Computed values

crystal, space group, system, theory, net spin moment of the cell [μB], largest spin moment on one atom [μB]
ordered Si2.5Ge0.5N4, "Pm, #6", "C_N center (site 3 of 8), 1 out of 16", revPBE+D3(BJ), 1, 0.800
LaScSi2O7, "C2, #5", "N_O center (site 3 of 4), 14.3% N substitution", DFT (PBEsol), 1, 0.692